Computed values

As measured, undoped BiCuSeO (ZrSiCuAs type, P4/nmm) has a band gap of 0.82 eV. PBEsol gives As replacing Se (As<sub>Se</sub>) in BiCuSeO (P4/nmm) (1 in every 8 substituted) a theoretical largest E<sub>g</sub> near the Fermi energy of 0.217 eV and a theoretical gap between the highest occupied and lowest unoccupied levels of 0.000 eV.
PBE predicts that the (11-20) surface of Ga2PAs (P3m1) (7.8 Å film) (remark: doubtful: it includes the strain energy of another functional's geometry) has a γ<sub>surf</sub> of 0.53 J/m².
PBE predicts that Nb<sub>4</sub>CN<sub>2</sub>(100) (I-4m2) (8.8-Å-thick slab) has an electronic density of states near the Fermi level (within about 0.2 eV) of 0.529 states/eV per atom.
optB88-vdW gives HfSn<sub>2</sub>Se<sub>6</sub> (C2/m) an E<sub>form</sub> of -0.63 eV/atom.
PBEsol predicts that a neutral Si monovacancy (v<sub>Si</sub>) in VNiSi (F-43m) (supercell size: 24 atoms) has an average outward displacement of the defect's nearest neighbors of 0.053 Å and a maximum change in position of a host atom of 0.077 Å.
r2SCAN+rVV10 predicts that a neutral Al vacancy (next to 8 Al, 3 Nb and 1 Ti) in TiNbAl6 (C2/m) (24-atom cell) has an electronic density of states near the Fermi level (within about 0.4 eV) of 0.466 states/eV per atom.
r²SCAN predicts that a neutral S monovacancy (V<sub>S</sub>) (site 1 of 3) in ordered CdS<sub>0.75</sub>Se<sub>0.25</sub> (P3m1) (relative to the pure elements, supercell of 32 atoms) has a formation enthalpy of 3.11 eV.
Measurements on RbO (Immm) find a formation enthalpy of -472 kJ/mol for Rb2O2, or -1.22 eV/atom (298 K). PBE gives RbO (Immm) an E<sub>form</sub> of -1.00 eV/atom.
LAK predicts that Sr<sub>2</sub>ScVO<sub>6</sub> (I4/m) (remark: doubtful) has a hole effective mass m<sub>h</sub>* harmonically averaged over directions of 1.765 m0.
PBEsol gives CdZn<sub>3</sub>Se<sub>3</sub>Te (Cm) a unit-cell edge length a of 15.38 Å, a b of 4.112 Å, a c lattice constant of 7.147 Å and a β (conventional cell) of 117.6 °.
PBE+D3(BJ) gives ordered In<sub>0.5</sub>Ga<sub>0.5</sub>S (R3m) a hole effective mass m<sub>h</sub>* harmonically averaged over directions of 0.302 m0.
HSE06@PBE gives a two-dimensional structure of Sn<sub>2</sub>GeSSe<sub>5</sub> (Cm) (2-layer slab) (remark: doubtful) an ionisation energy of 6.42 eV.